Calculated properties

When MoB2 (phase not stated) at ambient pressure is measured, the Young's modulus is 569 GPa. Within PET-OMAD-S (machine-learned potential), α-MoB2 (space group P6/mmm) (at 10 GPa) is found to have a Hill-averaged shear modulus G$_{H}$ of 180.3 GPa, a Hill-averaged Young's modulus of 447.9 GPa, an elastic stiffness c11 of 599.3 GPa, an elastic stiffness c12 of 104.9 GPa, an elastic stiffness c13 of 215.6 GPa and an elastic stiffness c33 of 361.1 GPa.